orthorhombic Zr<sub>2</sub>IrPtSi<sub>2</sub> in Pmn2<sub>1</sub>, neutral Zr-on-Ir antisite (Zr<sub>Ir</sub>), 24-atom cell, chemical potentials of the pure elements; r2SCAN+rVV10; formation enthalpy 2.38 eV
CrNiMo2B2 in Pnc2; r2SCAN meta-GGA; average distance from Ni to its 4 nearest neighbors 2.202 Å
monoclinic Si<sub>3</sub>Ge<sub>2</sub>Sn in Cm; BLYP; electron band mass 0.19 m_e
monoclinic CsZnBr<sub>3</sub>(001) surface in C2/m, 5.8-Å-thick slab; DFT-LDA; E<sub>surf</sub> 0.14 J m-2
cubic AgTeF<sub>6</sub> in Fm-3m; r2SCAN meta-GGA; mean atomic volume 19.9 A^3/atom
monoclinic ordered Cd<sub>0.8</sub>Zn<sub>0.2</sub>Se<sub>0.4</sub>Te<sub>0.6</sub> in C2, As replacing Te (As<sub>Te</sub>) (site 3 of 3), substitution level 1/9; r2SCAN meta-GGA; ΔE<sub>sub</sub> 1.56 eV
orthorhombic PtGeTe in Pca2<sub>1</sub>; HSE06 hybrid DFT (remark: doubtful: it includes the strain energy of another functional's geometry); ΔE<sub>f</sub> -0.59 eV per atom
orthorhombic BaVO<sub>3</sub>Cl in Pnma, S replacing Cl (S<sub>Cl</sub>), substitution level 1/8; HSE06 hybrid DFT; ΔE<sub>sub</sub> 3.26 eV
tetragonal Sc<sub>2</sub>Rh<sub>5</sub>P<sub>2</sub> in P4/mmm, neutral interstitial Rh (Rh<sub>i</sub>), 36-atom cell, chemical potentials of the pure elements; DFT-LDA (remark: doubtful: it includes the strain energy of another functional's geometry); formation enthalpy 1.78 eV
cubic CuZnAs in F-43m, Ga replacing Zn (Ga<sub>Zn</sub>), substitution level 1/8; HSE06 hybrid DFT; DOS within ~0.4 eV of E<sub>F</sub> 0.187 states/eV per atom
orthorhombic GaAl<sub>2</sub>As<sub>3</sub>(110) surface in Cmc2<sub>1</sub>, 12.0-Å-thick slab; DFT-LDA; ionization potential 5.48 eV
rhombohedral Pt<sub>3</sub>Cu<sub>4</sub> in R3; EAM (force field); C<sub>44</sub> 37.85 GPa; Voigt-Reuss-Hill Poisson ratio ν<sub>VRH</sub> 0.383; longitudinal wave velocity of the polycrystalline aggregate 3.855 km/s; aggregate shear-wave velocity V<sub>S</sub> 1.679 km/s; elastic Debye temperature θ<sub>D</sub> 243.2 K
CuAg4Al4 in I4/mmm; PET-OMat-S (machine-learned potential); elastic Debye temperature θ<sub>D</sub> 248.1 K
rhombohedral Nb<sub>7</sub>Rh<sub>6</sub>(10-11) surface in R-3m, 13.3-Å-thick slab; r2SCAN meta-GGA; average nearest-neighbor distance 2.617 Å; extent of the slab's atomic coordinates along the surface normal 12.67 Å; minimum interatomic distance 2.549 Å
monoclinic In<sub>2</sub>Ga<sub>2</sub>Al<sub>3</sub>As<sub>7</sub> in Cm, P replacing As (P<sub>As</sub>) (site 3 of 4), substitution level 1/14; r2SCAN meta-GGA; computed largest spacing between adjacent energy levels near the Fermi level 1.320 eV; computed E<sub>LUMO</sub> − E<sub>HOMO</sub> 1.320 eV
MoW3Pt8 in Immm; PET-OMat-S (machine-learned potential); ΔE<sub>f</sub> -0.17 eV per atom
trigonal Ba<sub>2</sub>Rh(11-20) surface in P-3m1, 8.8-Å-thick slab; BEEF-vdW (remark: doubtful); DOS within ~0.2 eV of E<sub>F</sub> 0.961 states/eV per atom
tetragonal Mn<sub>2</sub>FeCoAl<sub>2</sub> in P4mm; PBEsol+SOC; DOS within ~0.4 eV of E<sub>F</sub> 0.762 states/eV per atom; maximum spin magnetic moment on a single atom 2.095 Bohr magnetons; max. abs. orbital moment on a single atom 0.046 Bohr magnetons
monoclinic GeSi<sub>3</sub>C in Cm, neutral Ge vacancy defect (Vac<sub>Ge</sub>) (next to 3 C and 1 Si), 40-atom cell, chemical potentials of the pure elements; r2SCAN meta-GGA; formation enthalpy 3.37 eV
orthorhombic Cu<sub>2</sub>ZnO<sub>3</sub> in Pmmn; HSE06 hybrid DFT; computed E<sub>gap</sub> 0.00 eV
trigonal Ta<sub>3</sub>WCo<sub>8</sub> in P3m1, Hf replacing Ta (Hf<sub>Ta</sub>) (next to 12 Co, 1 Ta and 3 W), substitution level 1/9; HSE06 hybrid DFT; ΔE<sub>sub</sub> -0.13 eV
monoclinic NbSnPb in Cc; PET-MAD-S 1.6 (machine-learned potential); ΔE<sub>f</sub> 0.00 eV per atom
ZnInGa, (001) slab, thickness ≈ 12 Å, indices referred to the ordered cell, Cd substituted for the outermost Ga; HSE06 hybrid DFT (remark: doubtful); DOS within ~0.2 eV of E<sub>F</sub> 0.373 states/eV per atom
Bi3AsS3 in P21/m, Ge substituting for As, 1 in 4; r2SCAN meta-GGA; computed largest spacing between adjacent energy levels near the Fermi level 0.566 eV; computed E<sub>LUMO</sub> − E<sub>HOMO</sub> 0.000 eV